Simulation summary

When KInAs [C2/m, #12] (cell parameters taken from RbInAs) is calculated with GGA-PBEsol, the G_Hill is 11.36 GPa, the aggregate Young's modulus Y (VRH) is 28.15 GPa, the Poisson's ratio (Hill) is 0.239, the polycrystalline longitudinal elastic wave velocity vl is 2.914 km/s and the transverse elastic wave velocity in the polycrystal is 1.706 km/s.
When In2Ti2O7 [C2/m, #12] is calculated with GGA-PBEsol, the G_Hill is 42.80 GPa, the aggregate Young's modulus Y (VRH) is 116.1 GPa, the Poisson's ratio (Hill) is 0.356, the polycrystalline longitudinal elastic wave velocity vl is 6.306 km/s and the transverse elastic wave velocity in the polycrystal is 2.980 km/s.
When CaBe2Ge2-type UCo2P2 is calculated with MACE-MPA-0 (machine-learned potential), the G_Hill is 80.87 GPa, the aggregate Young's modulus Y (VRH) is 209.3 GPa, the elastic modulus C11 is 267.0 GPa, the elastic modulus C12 is 103.8 GPa, the elastic modulus C13 is 125.5 GPa and the elastic modulus C33 is 283.6 GPa.
When AgAlTiO4 [I-4, #82] is calculated with MACE-MPA-0 (machine-learned potential), the G_Hill is 16.33 GPa, the aggregate Young's modulus Y (VRH) is 43.10 GPa, the elastic modulus C11 is 67.72 GPa, the elastic modulus C12 is 18.69 GPa, the elastic modulus C13 is 31.51 GPa and the elastic modulus C33 is 59.84 GPa.
When Sr2Mg2SiGa [P21/m] is calculated with PET-OMAD-S (machine-learned potential), the G_Hill is 25.05 GPa, the aggregate Young's modulus Y (VRH) is 60.82 GPa, the Poisson's ratio (Hill) is 0.214, the polycrystalline longitudinal elastic wave velocity vl is 4.489 km/s, the transverse elastic wave velocity in the polycrystal is 2.707 km/s and the θD^el is 300.6 K.
When TiNbRh6Ga4 [Cmmm, #65] is calculated with PET-MAD-S 1.6 (machine-learned potential), the G_Hill is 71.35 GPa, the aggregate Young's modulus Y (VRH) is 189.9 GPa, the Poisson's ratio (Hill) is 0.330, the polycrystalline longitudinal elastic wave velocity vl is 5.270 km/s, the transverse elastic wave velocity in the polycrystal is 2.652 km/s and the θD^el is 366.1 K.
When BaIn2O4 [R-3m, #166] is calculated with r²SCAN+D3(BJ), the G_Hill is 27.17 GPa, the aggregate Young's modulus Y (VRH) is 74.73 GPa, the elastic modulus C11 is 111.4 GPa, the elastic modulus C12 is 78.15 GPa, the elastic modulus C13 is 89.24 GPa and the elastic modulus C33 is 205.6 GPa.
When Sc2InSe [P63/mmc, #194] is calculated with PET-OMat-S (machine-learned potential), the G_Hill is 29.48 GPa, the aggregate Young's modulus Y (VRH) is 77.06 GPa, the elastic modulus C11 is 91.01 GPa, the elastic modulus C12 is 47.27 GPa, the elastic modulus C13 is 55.00 GPa and the elastic modulus C33 is 106.3 GPa.
When FeAuPdMn [I-4m2] is calculated with PET-OMat-S (machine-learned potential), the G_Hill is 55.09 GPa, the aggregate Young's modulus Y (VRH) is 129.7 GPa, the elastic modulus C11 is 100.5 GPa, the elastic modulus C12 is 54.93 GPa, the elastic modulus C13 is 35.75 GPa and the elastic modulus C33 is 153.2 GPa.
We ran PET-OMat-S (machine-learned potential) on Ag3Mn3VTe8 [R-3m, #166] and found that its G_Hill is 12.80 GPa, its aggregate Young's modulus Y (VRH) is 35.12 GPa, its elastic modulus C11 is 66.66 GPa, its elastic modulus C12 is 28.93 GPa, its elastic modulus C13 is 39.45 GPa and its elastic modulus C33 is 61.69 GPa.
We ran SevenNet-l3i5 (machine-learned potential) on FeCo7 [P-6m2] and found that its G_Hill is 72.10 GPa, its aggregate Young's modulus Y (VRH) is 178.0 GPa, its elastic modulus C11 is 194.4 GPa, its elastic modulus C12 is 78.64 GPa, its elastic modulus C13 is 41.06 GPa and its elastic modulus C33 is 302.3 GPa.
We ran PET-OMAD-S (machine-learned potential) on TiSn3S6Se2 [R-3m, #166] and found that its G_Hill is 24.56 GPa, its aggregate Young's modulus Y (VRH) is 60.71 GPa, its elastic modulus C11 is 69.23 GPa, its elastic modulus C12 is 19.82 GPa, its elastic modulus C13 is 20.89 GPa and its elastic modulus C33 is 85.00 GPa.
When HfSe2 [Pa-3, #205] is calculated with optPBE-vdW, the G_Hill is 34.44 GPa, the aggregate Young's modulus Y (VRH) is 91.19 GPa, the structural energy difference relative to the Pnma form is 43.37 meV atom⁻¹, the Poisson's ratio (Hill) is 0.324 and the polycrystalline longitudinal elastic wave velocity vl is 4.150 km/s.
When Bi2InS4Cl [C2/m, #12] is calculated with GGA-PBEsol, the G_Hill is 29.11 GPa, the aggregate Young's modulus Y (VRH) is 74.05 GPa, the Poisson's ratio (Hill) is 0.272, the polycrystalline longitudinal elastic wave velocity vl is 3.813 km/s and the transverse elastic wave velocity in the polycrystal is 2.134 km/s.
When Ag2Sn5 [C2/m] is calculated with PET-OMat-S (machine-learned potential) (remark: doubtful), the G_Hill is 12.91 GPa, the aggregate Young's modulus Y (VRH) is 35.79 GPa, the Poisson's ratio (Hill) is 0.386, the polycrystalline longitudinal elastic wave velocity vl is 3.006 km/s, the transverse elastic wave velocity in the polycrystal is 1.296 km/s and the θD^el is 149.2 K.
We ran SevenNet-0 (machine-learned potential) on V6WPd [I4/mmm, #139] and found that its G_Hill is 16.92 GPa, its aggregate Young's modulus Y (VRH) is 49.37 GPa, its elastic modulus C11 is 220.8 GPa, its elastic modulus C12 is 194.9 GPa, its elastic modulus C13 is 177.8 GPa and its elastic modulus C33 is 252.6 GPa.
We ran r²SCAN on SnSi4 [I41/amd] and found that its G_Hill is 54.97 GPa, its aggregate Young's modulus Y (VRH) is 134.7 GPa, its elastic modulus C11 is 162.8 GPa, its elastic modulus C12 is 28.33 GPa and its elastic modulus C13 is 53.39 GPa.
When Zn2GaBiO6 [R3, #146] is calculated with MACE-MPA-0 (machine-learned potential), the G_Hill is 58.53 GPa, the aggregate Young's modulus Y (VRH) is 156.9 GPa, the elastic modulus C11 is 267.8 GPa, the elastic modulus C12 is 137.0 GPa, the elastic modulus C13 is 110.2 GPa and the elastic modulus C33 is 232.6 GPa.
When InGa2NAsP [Pm, #6] is calculated with SevenNet-0 (machine-learned potential), the G_Hill is 27.68 GPa, the aggregate Young's modulus Y (VRH) is 73.66 GPa, the Poisson's ratio (Hill) is 0.331, the Vickers hardness (empirical model) is 4.180 GPa, the polycrystalline longitudinal elastic wave velocity vl is 4.617 km/s and the transverse elastic wave velocity in the polycrystal is 2.323 km/s.
When Cd2Zn5Te7 [R3m, #160] is calculated with bond-order (force field), the G_Hill is 18.31 GPa, the aggregate Young's modulus Y (VRH) is 48.58 GPa, the elastic modulus C11 is 67.05 GPa, the elastic modulus C12 is 34.46 GPa, the elastic modulus C13 is 33.59 GPa and the elastic modulus C33 is 85.69 GPa.
We ran GGA-PBEsol on PbZnS2O8 [P-3, #147] (cell parameters taken from BaZnS2O8) and found that its G_Hill is 18.51 GPa, its aggregate Young's modulus Y (VRH) is 47.42 GPa, its elastic modulus C11 is 65.85 GPa, its elastic modulus C12 is 8.50 GPa and its elastic modulus C13 is 27.58 GPa.
We ran SevenNet-l3i5+D3(BJ) (machine-learned potential) on BeFeSi [I4mm] and found that its G_Hill is 42.83 GPa, its aggregate Young's modulus Y (VRH) is 118.9 GPa, its elastic modulus C11 is 213.8 GPa, its elastic modulus C12 is 205.6 GPa, its elastic modulus C13 is 116.7 GPa and its elastic modulus C33 is 294.8 GPa.
When Co2PtNi [Pmmm, #47] is calculated with PET-OMat-S (machine-learned potential), the G_Hill is 94.54 GPa, the aggregate Young's modulus Y (VRH) is 241.4 GPa, the Poisson's ratio (Hill) is 0.277, the polycrystalline longitudinal elastic wave velocity vl is 4.924 km/s, the transverse elastic wave velocity in the polycrystal is 2.736 km/s and the θD^el is 393.9 K.
When LaPd4Ag [F-43m, #216] is calculated with PET-OMat-S (machine-learned potential), the G_Hill is 37.43 GPa, the aggregate Young's modulus Y (VRH) is 100.9 GPa, the elastic modulus C11 is 149.2 GPa, the elastic modulus C12 is 91.13 GPa, the elastic modulus C44 is 44.37 GPa and the Poisson's ratio (Hill) is 0.348.
We ran PET-OMat-S (machine-learned potential) on Cs2CeI6 [P-3m1, #164] and found that its G_Hill is 3.68 GPa, its aggregate Young's modulus Y (VRH) is 9.31 GPa, its elastic modulus C11 is 15.14 GPa, its elastic modulus C12 is 5.44 GPa, its elastic modulus C13 is 2.79 GPa and its elastic modulus C33 is 9.47 GPa.
We ran GFN1-xTB (tight binding) on Pt7Pb [Fm-3m, #225] and found that its G_Hill is 8.47 GPa, its aggregate Young's modulus Y (VRH) is 25.00 GPa, its elastic modulus C11 is 200.1 GPa, its elastic modulus C12 is 161.5 GPa, its elastic modulus C44 is 4.52 GPa and its Poisson's ratio (Hill) is 0.476.
We ran MACE-MPA-0 (machine-learned potential) on CrCo4 [I4/m, #87] and found that its G_Hill is 120.7 GPa, its aggregate Young's modulus Y (VRH) is 305.4 GPa, its elastic modulus C11 is 348.6 GPa, its elastic modulus C12 is 128.5 GPa, its elastic modulus C13 is 168.5 GPa and its elastic modulus C33 is 322.7 GPa.
When YSc2InAs [P4/mmm, #123] is calculated with SevenNet-0 (machine-learned potential), the G_Hill is 17.50 GPa, the aggregate Young's modulus Y (VRH) is 48.11 GPa, the elastic modulus C11 is 150.6 GPa, the elastic modulus C12 is 26.56 GPa, the elastic modulus C13 is 21.29 GPa and the elastic modulus C33 is 135.2 GPa.
We ran PET-OMAD-S (machine-learned potential) on PtCuSn6 [R-3, #148] (cell parameters taken from PtAgSn6) and found that its G_Hill is 7.42 GPa, its aggregate Young's modulus Y (VRH) is 21.23 GPa, its elastic modulus C11 is 67.66 GPa, its elastic modulus C12 is 40.43 GPa, its elastic modulus C13 is 47.71 GPa and its elastic modulus C33 is 53.43 GPa.
We ran MACE-MPA-0 (machine-learned potential) on C15 LaOs2 and found that its G_Hill is 30.33 GPa, its aggregate Young's modulus Y (VRH) is 86.15 GPa, its elastic modulus C11 is 217.5 GPa, its elastic modulus C12 is 160.6 GPa, its elastic modulus C44 is 31.66 GPa and its Poisson's ratio (Hill) is 0.420.
We ran PET-OMat-S (machine-learned potential) on ordered SrNi2Mg1.5Zn1.5 [P2/m, #10] and found that its G_Hill is 30.34 GPa, its aggregate Young's modulus Y (VRH) is 77.93 GPa, its energy difference ΔE with respect to the Cmmm ordered configuration is -17.16 meV atom⁻¹, its Poisson's ratio (Hill) is 0.284, its polycrystalline longitudinal elastic wave velocity vl is 4.474 km/s and its transverse elastic wave velocity in the polycrystal is 2.457 km/s.
When Co4Ga [I4/m] is calculated with MACE-MPA-0 (machine-learned potential), the G_Hill is 69.88 GPa, the aggregate Young's modulus Y (VRH) is 184.6 GPa, the elastic modulus C11 is 247.2 GPa, the elastic modulus C12 is 122.4 GPa, the elastic modulus C13 is 141.2 GPa and the elastic modulus C33 is 240.9 GPa.